First-principles data

[r2SCAN+rVV10] biaxially strained (+3.0%) clean Si(001)-(2×1), neutral N atom on Si's site, surface cell area 2.51 nm² (remark: this method missed its lab check; a bare dimer is flat rather than buckled in some state; a structure isn't fully relaxed; includes a rearrangement of the surface; on this stretched face a flat dimer may be lower): E_seg, 9th → 1st (outermost) layer (negative if favorable) = -2.46 eV, segregation energy from the ninth to the fourth atomic layer (between the dimer rows), negative if favourable = 0.11 eV, segregation energy from the ninth to the fourth atomic layer (under a dimer row), negative if favourable = -1.86 eV